r2SCAN+rVV10 run on β-Si₃N₄(0001) termination carrying 6.0 NH₂ + 6.0 NH per nm², surface N atom (bonded to 2 H and Si, and to Ti of the adsorbate; donating an H bond to Cl, donating an H bond to N; level with the adsorbate-free surface's top heavy atom) beside the adsorbed product of the step Hf-N-H* + TiCl4 → Hf-N-TiCl3* + HCl (earlier: HfCl4 binds at N-H and loses Cl as HCl, then NH3 replaces the grafted group's Cl with NH2, releasing HCl (three times)), surface coverage 0.67 nm⁻² (remark: the product may have lower forms) finished: nitrogen–hydrogen bond length = 1.02 Å, nitrogen–silicon bond length = 1.75 Å, nitrogen–titanium bond distance to the adsorbate = 2.45 Å, d(H···Cl) of the donated H-bond = 2.26 Å, d(H···N) of the donated H-bond = 2.05 Å